crystal, symmetry, system, method, phonon frequency at 50% of cumulative κ_lat (grain size 100 nm) [cm-1], phonon frequency at 90% of cumulative κ_lat (grain size 100 nm) [cm-1]
Mg2RhIrO8 (magnesium rhodium iridium oxide), Cmmm, at a temperature of 300 K, r2SCAN meta-GGA, 126, 246
AlCa2FO9Si2Ti, P1, at a temperature of 300 K, r2SCAN meta-GGA, 134, 363
TaRuAs (tantalum ruthenium arsenide), F-43m, at a temperature of 300 K, r2SCAN meta-GGA, 104, 185
BaLa2PtO5 (barium lanthanum platinum oxide), P4/mbm, at a temperature of 600 K, r2SCAN meta-GGA, 85, 395
B2GeMgO6, R-3, at a temperature of 600 K, r2SCAN meta-GGA, 149, 357
KPS4Sn, P21/c, at a temperature of 300 K, r2SCAN meta-GGA, 24, 119
AgInSnSe4 (silver indium tin selenide), I-4, at a temperature of 600 K, r2SCAN+rVV10, 27, 56
Ti2Ru3Sb2, R3m, at 300 K, r2SCAN meta-GGA, 95, 190
alpha-sodium metathioantimonite, -, at a temperature of 300 K, r2SCAN meta-GGA, 44, 193
YMnGaO5 (yttrium manganese gallium oxide), Pbam, at a temperature of 600 K, r2SCAN+U, 89, 286
AgCuSe4SnZn, I-4, at a temperature of 300 K, r2SCAN+rVV10, 33, 89
GaPSZn, R3m, at a temperature of 300 K, r2SCAN meta-GGA, 82, 145